{"formula": "Ag8Ta", "sg": "#139", "xc": "DFT-PBEsol", "formation energy [eV/atom]": 0.22}
{"formula": "Pd2CuSn4", "sg": "R-3m", "xc": "DFT-r2SCAN", "formation energy [eV/atom]": -0.27}
{"formula": "MnVSe5", "sg": "#11", "xc": "r²SCAN+rVV10", "formation energy [eV/atom]": -0.65}
{"formula": "Bi2CN2O2", "sg": "#164", "xc": "MACE-MPA-0 (machine-learned potential)", "formation energy [eV/atom]": -0.63}
{"formula": "LiAlSnPbO6", "sg": "R3", "xc": "RPA@r²SCAN", "formation energy [eV/atom]": -2.04}
{"formula": "MgPdLa2Sb2O2", "sg": "#115", "xc": "BLYP", "remark": "doubtful: it includes the strain energy of another functional's geometry", "formation energy [eV/atom]": -1.96}
{"formula": "Ir2PtCu", "sg": "P4/mmm", "xc": "mBEEF", "formation energy [eV/atom]": 0.18}
{"formula": "BaCaSn2O6", "sg": "R32", "xc": "DFT-r2SCAN", "formation energy [eV/atom]": -2.46}
{"formula": "In6Rh4Ti3Sc3", "sg": "#38", "xc": "DFT-r2SCAN", "formation energy [eV/atom]": -0.65}
{"formula": "LaAu2InO4", "sg": "C2/m", "xc": "DFT-HSE06", "formation energy [eV/atom]": -1.62}
{"formula": "ZrSrF6", "sg": "#225", "xc": "LAK", "remark": "doubtful: it includes the strain energy of another functional's geometry", "formation energy [eV/atom]": -4.18}
{"formula": "Ga7Ag2LaCa2", "sg": "#166", "xc": "AM05", "remark": "doubtful: it includes the strain energy of another functional's geometry", "formation energy [eV/atom]": -0.46}
{"formula": "Cu3AsTe4", "sg": "#121", "xc": "DFT-PBEsol", "formation energy [eV/atom]": -0.01}
{"formula": "Au9MnNb2", "sg": "#123", "xc": "DFT-r2SCAN", "remark": "doubtful: it includes the strain energy of another functional's geometry", "formation energy [eV/atom]": 0.07}
{"formula": "Ga2CoFeRe2Mo2", "sg": "#115", "xc": "PET-OMat-S (machine-learned potential)", "formation energy [eV/atom]": 0.06}
{"formula": "Hg7Se6Te", "sg": "#160", "xc": "WC", "remark": "doubtful: it includes the strain energy of another functional's geometry", "formation energy [eV/atom]": -0.23}
{"formula": "Cu2PtSc2", "sg": "#139", "xc": "r²SCAN+SOC", "remark": "doubtful: it includes the strain energy of another functional's geometry", "formation energy [eV/atom]": -0.68}
{"formula": "MoZrCN", "sg": "#156", "xc": "RPA@r²SCAN", "formation energy [eV/atom]": -0.41}
{"formula": "Zn2KI5", "sg": "#5", "xc": "SevenNet-l3i5 (machine-learned potential)", "formation energy [eV/atom]": -0.93}
{"formula": "ZrNbN2", "sg": "#187", "xc": "DFT-HSE06", "remark": "doubtful: it includes the strain energy of another functional's geometry", "formation energy [eV/atom]": -1.49}
{"formula": "Ta5WRu4", "sg": "P4/mmm", "xc": "DFT-r2SCAN", "formation energy [eV/atom]": -0.33}
{"formula": "CuPdLa2Ge2", "sg": "#187", "xc": "DFT-r2SCAN", "formation energy [eV/atom]": -0.89}
{"formula": "Cd2Pb2Sb3P", "sg": "C2", "xc": "DFT-r2SCAN", "remark": "doubtful: it includes the strain energy of another functional's geometry", "formation energy [eV/atom]": 0.01}
{"formula": "1T-NbS2", "experiment": "NbS2 (phase not stated): formation enthalpy -356 kJ/mol, or -1.23 eV/atom (298.15 K)", "xc": "MACE-MPA-0 (machine-learned potential)", "remark": "doubtful: it includes the strain energy of another functional's geometry", "formation energy [eV/atom]": -0.97}